DFT results

According to rev-vdW-DF2//r2SCAN+rVV10, tricarbonyl(trimethylenemethane)ruthenium adsorbed on a full inhibitor layer of (dimethylamino)trimethylsilane (bound by SiMe3(NMe2) + H* → SiC3H9* + C2H7N; 3.1 per nm²), less one molecule per cell, on OH-covered m-HfO2(-111) (terminal hydroxyls: 2.3 nm⁻², bridging hydroxyls: 2.3 nm⁻²) (in-plane cell area 1.31 nm²) (remark: not checked against measurements; the reference layer relaxed to a lower form) has a ΔE_ads for the molecularly adsorbed state (negative = stable) of -0.31 eV.